WMo2S6 in Cm, sheet, 4 layers by rev-vdW-DF2 (remark: doubtful) → electron affinity 4.64 eV